DFT results

Ba2Pt3 [Cmce, orthorhombic]; DFT-r2SCAN; DOS at the Fermi level (SOC included) 0.26 per eV per atom
IrNiV6 [Pm-3, cubic]; DFT-r2SCAN; G-modulus 113 GPa; Young's modulus (Y) 292 GPa; Poisson ratio (ν) 0.29; theoretical density 8.90 g/cc; K 235 GPa; A^U 0.21